gaseous SnMe3(NMe2), name: (dimethylamido)trimethyltin; binary-encounter-Bethe (BEB) theory on G0W0 levels//ωB97X-D3(BJ) (remark: this method missed its lab check); peak electron-impact total ionization cross section (TICS) 22.9 Å²
OH-terminated α-cristobalite SiO$_2$(101) with 4.9 single Si-OH groups per nm², band of the C-H stretch of CH2 bonded to C and N (the 3rd highest in wavenumber of 3 such; 2 modes per cell) at the reacting site after the step O-H* + SiMe3(NC4H8) → O-SiMe2(NC4H8)* + CH4, in-plane cell area of 1.6 nm²; PBEsol (remark: not checked against measurements; the product may have lower forms; rough, from few k-points); per-cell infrared absorption intensity summed over x and y in the surface plane 24 km/mol
hydroxylated bixbyite In$_2$O$_3$(111), with 3.4 bridging OH per nm², reaction O-H* + SiCl4 → O-SiCl3* + HCl (first ligand exchange), in-plane supercell area of 1.78 nm²; r2SCAN+rVV10 (remark: the saddle covers only a later part of the step; charges from the smooth valence density); Bader atomic charge on the reacting O centre at the saddle point -1.48 e; Bader atomic charge on the reacting H centre at the saddle point 0.48 e; Bader atomic charge on the reacting Si centre at the saddle point 2.98 e; Bader atomic charge on the reacting Cl centre at the saddle point -0.52 e
surface reaction Al(C$_2$H$_5$)$_2$Cl* → Al(C$_2$H$_5$)Cl* + C$_2$H$_5$* on η2 CuAl(001) (Al/Cu termination, b < c < a setting); r2SCAN+rVV10//rev-vdW-DF2 (remark: the same calculation in rev-vdW-DF2 missed its lab check; no saddle was found on the path); maximum energy along the proposed reaction path, relative to the adsorbed reactant 0.27 eV; E$_a$,app along the proposed path (gas-phase reactant as reference) -1.75 eV